DFT results

We ran r²SCAN on a regular Si-Si bond with added N near the interface of SiO2 on Si(001) (model 2) (1.9 Å into the Si from interface 1) (remark: one site in one model; its rebonding leaves an atom further out short of a bond; the same calculation in HSE06 missed its lab check) and found that its Et − Ev (0/-1), Si is 0.75 eV.

We ran HSE06 on an O vacancy near the interface of HfO2/SiO2 on Si(001) (model 2) (2.8 Å on the a-SiO₂ side of interface 3, the second one between SiO₂ and HfO₂, site bonded to 2 Si atoms) (remark: one site in one model; one charge is only metastable; the carrier is trapped on other atoms nearby; its rebonding leaves an atom further out short of a bond; the defect moves or rebonds away from this site; not converged with the cell's size; this method missed its lab check) and found that its Et − Ev (+1/0), Si is -1.92 eV, its EC − Et (+1/0, Si) is 3.05 eV, its E(+1/0) − EV, with EV of amorphous HfO₂ is 0.83 eV, its energy from the +1/0 transition level up to the amorphous HfO₂ CBM is 4.73 eV, its E(+1/0) − EV, with EV of amorphous SiO₂ is 1.72 eV and its energy from the +1/0 transition level up to the amorphous SiO₂ CBM is 5.75 eV.

When an O vacancy with added F near the Si₄O₅N₂/Si(001) interface (distance from interface 1 into the amorphous Si₄O₅N₂: 1.5 Å) is calculated with HSE06 (remark: one site in one model; the passivant doesn't stay bonded at the defect; this method missed its lab check), the Et − Ev (+1/-1), Si is 0.78 eV.

When the near-interfacial P_Si defect with H incorporated in HfO₂-on-Si(001) (0.4 Å deep in Si, interface 1, top HfO₂/Si(001) interface) is calculated with HSE06 (remark: one site in one model; a metastable level; the passivant doesn't stay bonded at the defect; includes a wider rearrangement of the stack; this method missed its lab check), the Et − Ev (+2/+1), Si is 1.10 eV.

When V_N with OH added near the Si₃N₄/Si(001) interface (d_int = 0.1 Å (in Si, from interface #1)) is calculated with TASK (remark: one site in one model; a metastable level in HSE06; the passivant doesn't stay bonded at the defect; the same calculation in HSE06 missed its lab check), the Et − Ev (+2/+1), Si is 0.07 eV.